First-principles data

Formula  Symmetry  Theory  E_f [eV atom⁻¹]
Fe4Ni15Si  P4/mmm  r²SCAN  -0.2
langasite-type Sr3Fe3TaSi2O14  -  r²SCAN  -2.8